Simulation summary

Q: What does r2SCAN give for monoclinic Zr₆NbAl₅ (P2/m)?
A: The bare plasma frequency ωpl is 2.36 eV, the square root of the mean-square Fermi velocity is 2.44 ×10⁵ m/s, the ρλ is 23.1 ×10⁻¹⁶ Ω m², the minimum plasma frequency is 2.20 eV, the max. plasma freq. is 2.45 eV and the electrical resistivity times electron mean free path (ρ·λ) for transport along the best axis is 21.0 ×10⁻¹⁶ Ω m².

Task: estimate the r2SCAN+rVV10 result for monoclinic NpO₂Br (P2₁/m).
Answer: Np 6d orbital occupancy per atom 1.5, occupied Np 6d band center relative to the valence band maximum -3.95 eV, Np 5f orbital occupancy per atom 3.6, occupied Np 5f band center relative to the valence band maximum -1.50 eV, O 2p orbital occupancy per atom 4.5 and occupied O 2p band center relative to the valence band maximum -3.45 eV

Task: estimate the r2SCAN result for orthorhombic EuNi₂P₄ (Fddd).
Answer: shortest Ni–P bond length 2.19 Å and shortest Eu–P bond length 3.08 Å

Q: What does r2SCAN give for Rb2Np3IrO12 (R-3m)?
A: The Ir magnetic moment is -0.46 μ_B.